Calculated properties

## δ-SnAu (space group P6_3/mmc)
HSE12 results
density of states within about 0.2 eV of the Fermi energy: 0.302 states/eV per atom
mean Fermi speed: 12.06 10⁵ m/s

## NbAlO4 (space group P2_1/c)
TASK results
calculated energy band gap: 2.67 eV

## ullmannite-type BiIrTe
GGA-PBEsol results
ν_H: 0.262
polycrystalline longitudinal elastic wave velocity v_l: 4.172 km s⁻¹
shear sound speed (polycrystalline): 2.368 km s⁻¹
Debye characteristic temperature from elastic data: 275.2 K

## AlInZnSeTe3 (space group P1)
r2SCAN meta-GGA results
mean atomic volume: 30.9 Å³ per atom